| formula | symmetry | method | result |
|---|---|---|---|
| triclinic Fe-Ga-Al-Zn compound Fe8Ga2AlZn | P-1 | PBEsol+DMFT | largest lasting moment of a d shell in the paramagnet 1.866 μB; largest instantaneous moment of a d shell 2.352 μB |
| cubic Ta-Ru-Ni compound TaRuNi4 | F-43m | PBEsol+DMFT | largest lasting moment of a d shell in the paramagnet 0.273 μB; largest instantaneous moment of a d shell 1.532 μB; mass enhancement of the quasiparticles 1.576 |